1. KTaO<sub>3</sub> (potassium metatantalate) [Pm-3m, cubic], (111) biaxial strain, ε = +1.6%: r2SCAN meta-GGA (remark: doubtful) reciprocal of the direction-averaged inverse hole effective mass 1.516 mₑ